film of Sb2Te3(0001) (R-3m) on Rb2HgO2(110) (I4/mmm) by r²SCAN+rVV10 -> separation work 0.286 J/m^2, minimum distance across the interface d_min 3.36 Å, interfacial dipole energy 0.703 eV